DFT results

L12 Co₃Pt (221) surface / DFT-r2SCAN / γ_surf 2.3 J/m²
Al₃Nb₁₅Sn₂ (100) surface in P2/m, no. 10 / DFT-r2SCAN / γ_surf 2.0 J/m²
LiAlV2S6 in C2, (31-1) surface / r2SCAN+rVV10 (remark: perhaps lowered by a distortion) / γ_surf 0.1 J/m²
Ba2Fe3PdAs4 in Ibam, (010) surface / DFT-r2SCAN / γ_surf 0.7 J/m²